Simulation summary

crystal; symmetry; case; functional; remark; result
EuVO4; I41/a; -; HSE06; -; largest atomic spin magnetic moment 5.971 μ_B
Mg1 Pd2 Zr1; -; (110) slab, slab thickness of about 9 Å; MS1; -; E_vac − EF 3.91 eV
Mg3ScZr2; C2/m; -; optB88-vdW; -; near-Fermi-level density of states (DOS, window half-width ≈ 0.4 eV) 0.928 states/eV per atom
Fe4 Mo1 Ta1; P-3m1, #164; -; PBEsol; doubtful; "a-axis lattice constant 4.660 Å; c 7.687 Å; mass per unit volume 11.49 g/cc; nearest-neighbor distance averaged over all atoms 2.436 Å; shortest interatomic distance 2.270 Å"
Cd1 Hg5 S2 Se2 Te2; C2, #5; -; LDA; doubtful: it includes the strain energy of another functional's geometry; mixing enthalpy with respect to Imm2 Cd3SSeTe and Imm2 Hg3SSeTe -6.946 meV/atom
C8 Nb3 Ta1 Ti4; C2/m, #12; neutral niobium on the titanium site (Nb(Ti)) (site 2 of 2), 48-atom host supercell, chemical potentials taken from the elemental phases; r2SCAN+SOC; doubtful: it includes the strain energy of another functional's geometry; defect formation enthalpy ΔHf 0.79 eV
Au2 Ca2 Cu1(100) slab; Immm, #71; 6.3 Å thin film; PBEsol; -; E_surf 1.00 J/m²
Hf5 Ni1 Ru4(101) slab; P4/mmm, #123; 12.5 Å thin film; PBEsol; doubtful: the cells may differ in a second way, such as a distortion that only some of them made, so their differences needn't come from the stated change; E_surf 2.89 J/m²